Simulation summary

We ran RPBE on r2SCAN+rVV10 geometries on a short-circuited Mo(110)/ZrO$_2$(001)/Mo(110) capacitor with a polar Pca2_1 film (8 cation planes thick, bcc Mo strained to fit the film, abrupt single-domain model, polarization counted from cubic fluorite, with 1/2 O added for each outermost cation at its top interface, polarized toward the top interface) (remark: not checked against measurements; includes any change in the interface's reconstruction) and found that its energy relative to the stoichiometric interface (O$_2$ reference at 0 K, uncorrected) is -3.69 eV per O added.